DFT results

At the DFT (PBEsol) level, WRh5 (space group P-62m) shows a mean atomic volume of 14 Å³ per atom.
At the PET-MAD-S 1.6 (machine-learned potential) level, CdZn3S4 (space group Pmn21) shows a mean atomic volume of 21 Å³ per atom.
According to rev-vdW-DF2, orthorhombic Pb5SnSe6 (space group Amm2) has a mean atomic volume of 28 Å³ per atom.
At the DFT (PBEsol) level, monoclinic Ag7Sn3 (space group C2/m) shows a mean atomic volume of 19 Å³ per atom.